DFT results

DFT (r2SCAN) gives Cd3BeS4 (P-43m) a crystal density of 4.45 g/cm³, a formation energy ΔEcp relative to the most competing phases of 51 meV per atom and an E_coh per atom of 3.21 eV atom⁻¹. DFT (r2SCAN) gives CeRuC2 (Amm2) a crystal density of 7.84 g/cm³, a formation energy ΔEcp relative to the most competing phases of 47 meV per atom, an E_coh per atom of 6.64 eV atom⁻¹ and a DOS at EF of 0.36 per eV per atom. DFT (r2SCAN) gives Ag2CuSbSe4 (I-42m) a crystal density of 5.78 g/cm³, a formation energy ΔEcp relative to the most competing phases of 36 meV per atom, an E_coh per atom of 2.95 eV atom⁻¹ and a DOS at EF of 0.11 per eV per atom. DFT (r2SCAN) predicts that SrSc2Te4 (Pnma) has a crystal density of 5.24 g/cm³, a formation energy ΔEcp relative to the most competing phases of 0 meV per atom and an E_coh per atom of 4.32 eV atom⁻¹. DFT (r2SCAN) gives Y2AuAl (Fm-3m) a crystal density of 7.03 g/cm³, a formation energy ΔEcp relative to the most competing phases of 97 meV per atom, an E_coh per atom of 4.44 eV atom⁻¹ and a DOS at EF of 0.53 per eV per atom. r²SCAN+rVV10 predicts that Ag2CdSiTe3Se (Cm) has a crystal density of 5.77 g/cm³, a formation energy ΔEcp relative to the most competing phases of 41 meV per atom and an E_coh per atom of 3.07 eV atom⁻¹. DFT (r2SCAN) predicts that Cu6TaNbSe8 (P-4m2) has a crystal density of 5.88 g/cm³, a formation energy ΔEcp relative to the most competing phases of 0 meV per atom and an E_coh per atom of 4.23 eV atom⁻¹. r²SCAN+rVV10 predicts that Al2(CN2)3 (R-3c) has a crystal density of 2.51 g/cm³, a formation energy ΔEcp relative to the most competing phases of 58 meV per atom and an E_coh per atom of 5.97 eV atom⁻¹. DFT (r2SCAN) predicts that Ag2CdSnTe4 (I-4) has a crystal density of 5.85 g/cm³, a formation energy ΔEcp relative to the most competing phases of -9 meV per atom and an E_coh per atom of 2.67 eV atom⁻¹. DFT (r2SCAN) predicts that Ti3Cu4Al2 (I4/mmm) has a crystal density of 5.97 g/cm³, a formation energy ΔEcp relative to the most competing phases of 97 meV per atom, an E_coh per atom of 4.31 eV atom⁻¹ and a DOS at EF of 0.33 per eV per atom. DFT (r2SCAN) predicts that TmVO4 (I41/amd) has a crystal density of 6.14 g/cm³ and a formation energy ΔEcp relative to the most competing phases of -149 meV per atom. r²SCAN+rVV10 gives Ta3S4 (P63/m) a crystal density of 8.41 g/cm³, a formation energy ΔEcp relative to the most competing phases of 31 meV per atom, an E_coh per atom of 6.49 eV atom⁻¹ and a DOS at EF of 0.423 per eV per atom. r²SCAN+U predicts that Cu11O2(AsO4)6 (P-1) has a crystal density of 5.31 g/cm³ and a formation energy ΔEcp relative to the most competing phases of 24 meV per atom. DFT (r2SCAN) gives rock-salt HfC (Fm-3m) a crystal density of 12.66 g/cm³, a formation energy ΔEcp relative to the most competing phases of -79 meV per atom, an E_coh per atom of 8.07 eV atom⁻¹ and a DOS at EF of 0.12 per eV per atom. In the lab, it shows a density of 12.2 g/cm³ (fcc, pyrolytic deposit) and a cohesive energy of 8.05 eV per atom (cubic, atomization energy from thermochemical data at 298 K). DFT (r2SCAN) gives HfZrW4 (F-43m) a crystal density of 15.20 g/cm³, a formation energy ΔEcp relative to the most competing phases of 0 meV per atom, an E_coh per atom of 7.49 eV atom⁻¹ and a DOS at EF of 0.37 per eV per atom. r²SCAN+U gives Mg14ZnVO16 (P4/mmm) a crystal density of 3.94 g/cm³ and a formation energy ΔEcp relative to the most competing phases of 25 meV per atom. DFT (r2SCAN) predicts that SrAg2SiS4 (I222) has a crystal density of 4.34 g/cm³, a formation energy ΔEcp relative to the most competing phases of -15 meV per atom and an E_coh per atom of 4.02 eV atom⁻¹. When SrAg2SiS4 (tetragonal, I-42m) is measured, the density is 4.379 g/cm³ (X-ray density). DFT-PBEsol gives HfSiO4 (I41/amd) a crystal density of 6.95 g/cm³ and a formation energy ΔEcp relative to the most competing phases of -36 meV per atom. In experiments on it, the density is 6.976 g/cm³ (hafnon, X-ray). DFT (r2SCAN) predicts that Sr9Cu2Zn4O14 (C2/m) has a crystal density of 5.21 g/cm³, a formation energy ΔEcp relative to the most competing phases of 2 meV per atom and an E_coh per atom of 4.77 eV atom⁻¹. DFT (r2SCAN) predicts that TbCd3 (P63/mmc) has a crystal density of 8.89 g/cm³, a formation energy ΔEcp relative to the most competing phases of -23 meV per atom and a DOS at EF of 0.46 per eV per atom. DFT (r2SCAN) gives scandium disilicide (Cmcm) a crystal density of 3.32 g/cm³, a formation energy ΔEcp relative to the most competing phases of 73 meV per atom, an E_coh per atom of 4.96 eV atom⁻¹ and a DOS at EF of 0.35 per eV per atom. r²SCAN+rVV10 gives Cu2Ga2Te3S (C2) a crystal density of 5.76 g/cm³, a formation energy ΔEcp relative to the most competing phases of 29 meV per atom and an E_coh per atom of 3.50 eV atom⁻¹. r²SCAN+rVV10 predicts that As2SO6 (P21212) has a crystal density of 3.68 g/cm³, a formation energy ΔEcp relative to the most competing phases of -28 meV per atom and an E_coh per atom of 4.25 eV atom⁻¹. r²SCAN+rVV10 predicts that beta-barium hexafluorozirconate has a crystal density of 4.86 g/cm³, a formation energy ΔEcp relative to the most competing phases of 16 meV per atom and an E_coh per atom of 5.90 eV atom⁻¹.